Compound & Space group & System & Method & Remark & Result & lab value \\
\hline
TiZr$_2$Se$_3$Te$_3$ & Cm, No. 8 & Br substituting for Se (Br$_{\mathrm{Se}}$) (next to 3 Zr), 1 in 9 & rVV10 & - & substitution energy -0.43 eV & - \\
chalcopyrite MgSiAs$_2$ & I-42d, No. 122 & Pt substituting for Si (Pt$_{\mathrm{Si}}$), 1 in 16 & PBEsol+SOC & doubtful: the moment doesn't fit the electron count, so bands are partly filled on this k-mesh & net spin moment of the cell 1.38 μB; largest spin moment on one atom 0.286 μB; largest orbital moment on one atom, in size 0.028 μB & - \\
CsClF$_6$ & R-3m, No. 166 & S substituting for Cl (S$_{\mathrm{Cl}}$), 1 in 4 & r2SCAN & - & lattice constant a 5.674 Å; lattice constant c 14.94 Å; mean distance from the doped site to its 6 nearest neighbours 1.579 Å; change in volume per atom -1.113 % & - \\
Ga$_2$In$_3$P$_2$Sb$_3$ (11-20) surface & R3m, No. 160 & 8.6 Å film & HISS+SOC & - & ionization energy 5.25 eV & - \\
TaSi2 & P3112 & Al substituting for Ta, 1 in 9 & HSE06 & doubtful: it includes the strain energy of another functional's geometry & substitution energy 3.43 eV & - \\
Zn$_2$HgBeS$_4$ & R3m, No. 160 & - & PBEsol & - & mean electron mass 0.16 m_e & - \\
NiCo$_3$Ir (11-20) surface & R3m, No. 160 & 6.4 Å film & LDA & - & net moment 1.16 μB/atom & - \\
Rh$_2$MoZr$_3$ & P4/mmm, No. 123 & neutral Mo-on-Zr antisite (Mo$_{\mathrm{Zr}}$) (8-fold site), 24-atom cell, from the pure elements & PET-OMat-S (machine-learned potential) & - & defect formation energy 2.62 eV & - \\
PdF$_5$ & C2/c, No. 15 & - & HSE06+D3(BJ) & - & density of states within about 0.4 eV of the Fermi level 0.413 states/eV per atom & - \\
SnCu$_3$ & P6$_3$/mmc, No. 194 & Mo substituting for Sn (Mo$_{\mathrm{Sn}}$), 1 in 6 & r2SCAN & - & density of states within about 0.4 eV of the Fermi level 0.375 states/eV per atom & - \\
alpha-As2Te3 & C2/m & Be substituting for Te (site 2 of 3), 1 in 18 & HSE06+D3(BJ) & - & calculated widest gap near the Fermi level 0.660 eV; calculated gap between filled and empty levels 0.660 eV & undoped As2Te3 (C2/m): band gap = 1.0 eV (298 K) \\
PtTaSe$_5$ & Cmcm, No. 63 & - & rev-vdW-DF2 & - & energy of formation -0.52 eV/atom & - \\
Pt2Te3 & R-3c & neutral Te interstitial, 30-atom cell & BEEF-vdW & - & density of states within about 0.4 eV of the Fermi level 0.520 states/eV per atom & - \\
Mg3AlSc2Cd2 & Immm & - & PBEsol & - & density of states within about 0.4 eV of the Fermi level 0.490 states/eV per atom & - \\
Bi$_2$SO$_6$ (001) surface & C2/c, No. 15 & 3.9 Å film & HISS & - & calculated band gap 5.64 eV & - \\
double perovskite NaCs$_2$SbCl$_6$ & - & neutral Sb vacancy defect (Vac$_{\mathrm{Sb}}$), 40-atom cell, from the pure elements & r²SCAN+D3(BJ)-ATM & - & defect formation energy 5.36 eV & - \\
Au2In2SnBi & R3m & - & HSEsol & - & calculated band gap 0.00 eV & - \\
TcKRb$_2$O$_4$ & I-4, No. 82 & - & SevenNet-l3i5 (machine-learned potential) & - & bulk modulus 25 GPa & - \\
Fe5CoNi4 & - & (110) film, about 8 Å thick ({310} on the underlying tetragonal axes), with Pt for the outermost Fe & PBEsol & - & work function 4.72 eV & - \\
CsSrBr3 & R3c & (11-20) surface, 12.5 Å film & PBEsol & - & surface energy 0.20 J/m2 & - \\
B1 YN & - & Si substituting for N (Si$_{\mathrm{N}}$), 1 in 27 & PBEsol & doubtful: the moment doesn't fit the electron count, so bands are partly filled on this k-mesh & calculated gap between filled and empty levels 0.000 eV & - \\
MoW$_2$TaGe$_8$ & Pm, No. 6 & - & AM05 & - & density of states within about 0.4 eV of the Fermi level 0.312 states/eV per atom & - \\
ZnAg$_4$Au$_5$ (101) surface & P4/mmm, No. 123 & 11.4 Å film & r2SCAN & - & work function 4.58 eV & - \\
Mo$_6$W$_5$Ta (001) surface & Immm, No. 71 & 13.4 Å film & HSE06 & - & work function 4.73 eV & - \\